[r2SCAN+rVV10] TaTe2Br6 in P-1 (remark: the crystal is unstable): energy change ΔE on giving off solid Br = 0.45 eV per atom
[r2SCAN+rVV10] Pb2PdBr6 in P2_1/c: energy change ΔE on giving off solid Br = 0.60 eV per atom, first-stage gravimetric bromine release capacity = 16.0 %
[r2SCAN+rVV10] tetragonal potassium hexabromotellurate: energy change ΔE on giving off solid Br = 0.60 eV per atom, first-stage gravimetric bromine release capacity = 46.6 %